DFT results

According to r2SCAN+rVV10, the (101) facet of Sb2TeS2 in C2/m has a surface formation energy of 0.2 J/m^2.
At the r2SCAN+D4 level, SbF3 in Ama2 shows a density of 4.66 g/cc and a decomposition energy (negative if stable) of -80 meV/atom. Measurements on it find a density of 4.379 g/cm³ (orthorhombic, 294 K).
According to DFT-r2SCAN, rock-salt TiC has a r2SCAN λ⟨ω²⟩ with spin-orbit correction where applied of 688 meV² and an ωln of 49.7 meV.
At the DFT-r2SCAN level, HgGa4As4Se in R3m shows a mean atomic volume of 24 Å3/atom.
At the r2SCAN+rVV10 level, Sn2Te3 in C2/m shows an E_form of -0.1 eV/atom.
According to DFT-HSE06, AgAl3As2Te2 in P-4m2 has a mean atomic volume of 27 Å3/atom.
According to DFT-r2SCAN, Y2ThCo in Pnma has a density of 7.25 g/cc, a decomposition energy (negative if stable) of -23 meV/atom, a cohesive energy Ec of 4.83 eV/atom and a density of states at the Fermi level of 0.87 per eV per atom.
At the r2SCAN+rVV10 level, Y4CuTe8 in Pc shows a net magnetization of 0.0 Bohr magnetons per atom.
According to DFT-r2SCAN, Sr2NiSi in P21/m (remark: the magnetic order is undecided) has a net magnetization of 0.0 Bohr magnetons per atom.
At the DFT-r2SCAN level, CdSiN2 in Pna21 shows a κL along a at 300 K (BTE, r2SCAN) of 23.93 W/(m·K), a κ_lat,b (300 K, BTE, r2SCAN) of 26.98 W/(m·K), a κph ∥ c (300 K, BTE, r2SCAN) of 28.55 W/(m·K), a phonon MFP at 50% of cumulative κL at 300 K from the Boltzmann transport equation with r2SCAN of 424.4 nm, an isotopically pure average lattice thermal conductivity at 300 K (r2SCAN, BTE) of 27.62 W/(m·K) and a r2SCAN BTE 4ph share of heat-carrying phonon scattering at T = 300 K of 5.7 %.
At the DFT-r2SCAN level, Ca3SbBO3 in P63/mmc shows a density of 3.43 g/cc, a decomposition energy (negative if stable) of -42 meV/atom and a cohesive energy Ec of 5.54 eV/atom.
At the Meep, on r2SCAN level, Hf5ZnSb2 in I4/mcm shows a polarization extinction ratio (PER) of the wire grid at 365 nm of 24.3 dB and a transmission of the wire grid at 365 nm of 66 %.
According to DFT-r2SCAN, the (511) surface of GaTa4Te4Se4 in F-43m has a surface formation energy of 0.4 J/m^2.
At the Boltzmann equation in r2SCAN+rVV10 level, SrIn2As2 in P63/mmc shows a relative coherence contribution to the lattice thermal conductivity at 300 K (BTE, r2SCAN) of 2.00 % and a mean phonon Γ/ω at 300 K (r2SCAN BTE) of 0.90 %.
According to DFT-r2SCAN, walstromite (BaCa2Si3O9) has a net magnetization of 0.0 Bohr magnetons per atom.
According to r2SCAN+rVV10, AgAl3Sb2Te2 in P-4m2 has a density of 4.80 g/cc, a decomposition energy (negative if stable) of 16 meV/atom and a cohesive energy Ec of 3.43 eV/atom.
At the r2SCAN+rVV10 level, the (40-1) surface of Pa3Au4Zn2 in C2/m shows a surface formation energy of 1.7 J/m^2.
At the DFT-r2SCAN level, ScTa4C4 in I4/m shows an E_form of -0.8 eV/atom.
At the DFT-r2SCAN level, wurtzite-derived Zn2PN3 shows a lattice contribution to the thermal conductivity at 300 K, maximized over direction (Boltzmann equation, r2SCAN functional) of 33.87 W/(m·K).
According to r2SCAN+rVV10, Sb3AsS6 in Pmn21 has a density of 4.36 g/cc, a decomposition energy (negative if stable) of 21 meV/atom and a cohesive energy Ec of 3.25 eV/atom.
According to DFT-HSE06, MgFeCrO4 in Imma (temperature: 300) has a relative contribution of four-phonon processes to the scattering of heat-carrying modes at 300 K, from the Boltzmann transport equation with HSE06 of 3.1 % and a cutoff MFP giving half of the total lattice thermal conductivity at 300 K by the BTE with the HSE06 hybrid functional of 180.6 nm.
At the DFT-r2SCAN level, SrTb2O4 in Pnma shows an E_form of -3.6 eV/atom.
According to DFT-HSE06, Cd3TeO6 in P21/c (remark: without LO-TO splitting) has a highest-frequency Γ mode without LO–TO splitting of 728 cm⁻¹.
According to DFT-r2SCAN, zircon-type ScAsO4 in I41/amd has a theoretical E_gap of 4.7 eV.